DFT results

DFT-LDA predicts that Sn-doped rutile TiO2 (1 Sn replacing Ti in 8 formula units) (single-domain (001) film, 0% epitaxial strain, C2/m phase, parent rutile axes a ≤ b, T = 0 K, fixed strain) (remark: the same calculation in r2SCAN+rVV10 missed its lab check; undoped rutile TiO2 comes out much too soft) has a mean static permittivity of 338, a static permittivity normal to the film of 195, a static permittivity along a of 409, a static permittivity along b of 409 and a static permittivity along c of 195.

harmonic transition-state theory on RPBE//rev-vdW-DF2 gives the reaction OSiO* → SiO* + O* on Si-terminated NiSi2(111) a log10 of the forward rate constant in s⁻¹ (200 °C) of -6.1, a log10 of the forward rate constant in s⁻¹ (300 °C) of -2.6, a log10 of the forward rate constant in s⁻¹ (400 °C) of -0.2 and a log10 of the backward rate constant in s⁻¹ (300 °C, per site at unit coverages) of 7.0.

HSE06 on r²SCAN geometries gives an H atom (neighbours Zn at 1.60 Å (which has 3 O), Zn at 1.76 Å (3 O); nearest O at 2.64 and 2.67 Å) at an O vacancy holding one H (charge -1; as H on metal; the missing O was bonded to 1 In, 1 Ga and 2 Zn; nearest metals Zn at 1.8 Å, In at 2.0 Å, Ga at 2.2 Å, Zn at 2.3 Å and In at 3.4 Å) in amorphous InGaZnO4 (cooled at 270 K/ps) (remark: such values missed their lab check, which had only other elements; a learned potential made the glass; it may ionize in a larger cell; metals trap two of the electrons, and in HSE06 such forms are almost never as stable as charge +1; includes a lasting rearrangement of the glass) a quadrupole coupling C_Q of ²H of 0.049 MHz and a field-gradient asymmetry η of 0.83.

ωB97M-V gives the gas-phase reaction In(NEtMe)3 + H2S → In(NEtMe)2(SH) + HNEtMe (remark: not checked against measurements; the reactants first form a complex; the barrier from the reactants' complex may be much higher) an activation enthalpy at 298 K (one step, from separated reactants) of -30.9 kJ/mol, a Gibbs energy of activation at 298 K and 1 bar (one step, from separated reactants) of 19 kJ/mol, a Gibbs energy of activation at 500 K and 1 bar (one step, from separated reactants) of 54 kJ/mol, a Gibbs energy of activation at 700 K and 1 bar (one step, from separated reactants) of 88 kJ/mol and an activation entropy at 298 K and 1 bar (one step, from separated reactants) of -167 J/(mol K).

HSE06 hybrid DFT gives O replacing N in the TiN(001) / a-Al2O3 / TiN(001) stack (site in the electrode's interface layer (interface 1), CN(Al) = 1, CN(Ti) = 5, 8.6×10¹³ cm⁻²) (remark: one site in one model) a Bader charge of the O atom of -1.59 e.

r²SCAN with HSE06 band edges + a hydrogenic model with r²SCAN's band mass predicts that Bi at the C position (BiC) in 3C-SiC (under the most favourable growth conditions for the dopant, Δμ_Bi = 0 eV and Δμ_C = -0.59 eV relative to the elemental phases) (remark: not converged with the cell's size; not checked against measurements) has a formation energy with Fermi level at valence band top (charge 0) of 8.87 eV.

harmonic transition-state theory on RPBE//rev-vdW-DF2 gives the reaction C2H2* + O* → CHC* + OH* on Pt(111) a log10 of the forward rate constant in s⁻¹ (200 °C, per site at unit coverages) of -0.8, a log10 of the forward rate constant in s⁻¹ (300 °C, per site at unit coverages) of 1.7, a log10 of the forward rate constant in s⁻¹ (400 °C, per site at unit coverages) of 3.4 and a log10 of the backward rate constant in s⁻¹ (300 °C, per site at unit coverages) of 6.7.

rev-vdW-DF2//r²SCAN+rVV10 gives the etch step (*O)3Sn(OH) + HF(g) → (*O)3SnF + H2O(g) (HF replacing OH; Sn in place of the reacting Si atom) on (101) surface of α-cristobalite SiO2 with a single-silanol density of 4.9 nm⁻² (cell area 1.63 nm²) (remark: r2SCAN+rVV10 missed its lab check on barriers; a higher saddle may lie on the way; the saddle covers only a later part of the step) an activation barrier (from the start of the path) of 0.24 eV, a transition-state energy (relative to the separated reactants) of -0.63 eV and an overall barrier (largest rise from any state to a later one, desorption included) of 0.81 eV.

DFT (PBEsol) predicts that the band of the antisymmetric C-H stretch of CH3 bonded to N (the lower in wavenumber of 2 such; 9 modes per cell) at the reacting site after the step O-H* + Hf(NMe2)4 → O-Hf(NMe2)3* + HNMe2 on (OH + H)/Ge(100)-(2×1) with one pair on every dimer and all pairs oriented alike along the row (1.3 nm² surface cell) (remark: not checked against measurements; the product may have lower forms) has an infrared intensity (per cell, field normal to the surface) of 97 km/mol.

r²SCAN ΔSCF on r²SCAN+rVV10 geometries gives a C atom (in C6H18N3Zr; bonded to 3 H and N; one of 6 alike) of the adsorbed product of the step O-H* + Zr(NMe2)4 → O-Zr(NMe2)3* + HNMe2 on hydroxylated monoclinic ZrO2(-111), with 4.5 bridging OH per nm² (coverage 0.75 per nm²) (remark: not checked against measurements; the product may have lower forms) a core-level C 1s binding-energy shift (relative to C bonded to 3 H and N in gaseous Zr(NMe2)4) of -0.88 eV, an initial-state part of the C 1s shift (relative to C bonded to 3 H and N in gaseous Zr(NMe2)4) of 0.27 eV and a final-state (screening) part of the C 1s shift (relative to C bonded to 3 H and N in gaseous Zr(NMe2)4) of -1.15 eV.

r²SCAN+rVV10 gives the reaction HfCl4 → HfCl3* + Cl* at a full inhibitor layer of benzotriazole (bound by benzotriazole → C6H5N3*; 1.9 per nm²) on Ru(0001) (clean surface) (surface cell area 1.57 nm²) a reacting Hf-Cl distance at the transition state of 3.31 Å and a reacting Cl-Ru distance at the transition state of 2.42 Å.

ωB97M-V//ωB97X-D3(BJ) predicts that the gas-phase dissociative ionization e⁻ + SnCl2(py) → SnCl(py) + Cl⁺ + 2 e⁻ (py: pyridine) (remark: not checked against measurements) has a thermochemical threshold energy at 0 K of 17.12 eV.

r²SCAN+rVV10 predicts that tetrakis(dimethylamido)hafnium adsorbed on a full inhibitor layer of 2,2,6,6-tetramethyl-3,5-heptanedione (enol) (bound by Hthd → C11H19O2* + ½ H2; 1.3 per nm²) on bare W(110) (1.48 nm² cell) (remark: not checked against measurements) has a molecular adsorption energy (negative if bound) of -0.93 eV.

DFT (PBEsol) gives layered hexagonal ZnO co-doped with 4.17 cat% Li and 4.17 cat% Ga, held flat (cell and ions relaxed to zero stress, single Zn44Li2Ga2O48 SQS cell) (remark: not checked against measurements) a lattice constant a of 3.405 Å and a lattice constant c of 4.470 Å.

ωB97M-V/SMD//B3LYP-D4 predicts that the second transition state in the aqueous cleavage of the Si-O bond of Si(CH2SiH3)(OH)2-OSiH3 (a cluster model of a low-k film or a silane's monolayer) by HF2⁻ (3 further explicit waters, etchant at 1 mol/L, associative path; at this point: 3 H transfers) has a Si-O Wiberg bond order (bond to the leaving group) of 0.68, an intrinsic atomic orbital charge on the central Si of 1.81 e and an intrinsic atomic orbital charge on the leaving O of -1.01 e.

r²SCAN+rVV10 predicts that one Fe atom on free-standing monolayer 1H-WS2 with one W vacancy (where it lands, in a periodic sheet of 80 atoms) has a highest filled level relative to the vacuum (on the atom's side) of -5.55 eV and a lowest empty level relative to the vacuum (on the atom's side) of -4.99 eV.